Q: What does r2SCAN meta-GGA give for CdS (P63mc)?
A: The Kurtz–Perry effective second-harmonic generation coefficient d_KP is 8.21 pm/V, the maximum SHG coefficient d for parallel pump and harmonic polarizations is 14.5 pm/V and the Miller δ is 0.094 pm/V.